{"compound": "4H-SiC", "space_group": "P63mc", "system": "B on Si's site next to interstitial O, 4H polytype, charge 0, spin 1/2, on the hexagonal site of Si, about C1 symmetry, nucleus: C with 4 Si at 1.87 to 1.89 Å, 2.83 Å from the atom with the most spin, mean of 2 alike", "method": "r2SCAN on HSE06 geometries", "integrated spin magnetization in the atom's Voronoi volume [electrons]": 0.045}
{"compound": "α-quartz SiO2", "space_group": "P3221", "system": "P on Si's site next to a vacancy of Si, charge 0, spin 1/2, about C1 symmetry, nucleus: Si with 4 O at 1.60 to 1.62 Å, 3.59 Å from the atom with the most spin", "method": "PBEsol on HSE06 geometries", "integrated spin magnetization in the atom's Voronoi volume [electrons]": 0.000}
{"compound": "β-Si3N4", "space_group": "P6_3/m, no. 176", "system": "zinc-for-silicon substitution (ZnSi), charge -1, spin 1/2, about Cs symmetry, nucleus: Si with 4 N at 1.72 to 1.74 Å, 1.74 Å from the atom with the most spin, mean of 2 alike", "method": "PBEsol on HSE06 geometries", "integrated spin magnetization in the atom's Voronoi volume [electrons]": 0.006}
{"compound": "diamond cubic Si", "space_group": "Fd-3m", "system": "B on Si's site next to a vacancy of Si, charge 0, spin 1/2, about Cs symmetry, nucleus: Si with 3 Si at 2.37 to 2.47 Å, 3.7 Å from the atom with the most spin, mean of 2 alike", "method": "DD-PBE0 on HSE06 geometries", "integrated spin magnetization in the atom's Voronoi volume [electrons]": 0.039}
{"compound": "monoclinic HfO2", "space_group": "P2_1/c, no. 14", "system": "titanium interstitial (Ti(i)), charge -1, spin 1/2, about C1 symmetry, nucleus: Hf with 7 O at 2.03 to 2.25 Å, 5.15 Å from the atom with the most spin", "method": "r2SCAN on HSE06 geometries", "integrated spin magnetization in the atom's Voronoi volume [electrons]": 0.009}